{"compound": "Zr3PtNi2Zn3", "space_group": "P-62m", "method": "TM", "formation energy [eV per atom]": -0.52}
{"compound": "Pb4CdSTe4", "space_group": "R3m", "method": "GGA-PBEsol", "formation energy [eV per atom]": -0.38}
{"compound": "Zr2Nb2AlGa", "space_group": "Cmcm", "method": "r2SCAN+SOC", "formation energy [eV per atom]": -0.43}
{"compound": "YPdAu4", "space_group": "R3m", "method": "RPA@r2SCAN", "formation energy [eV per atom]": -0.52}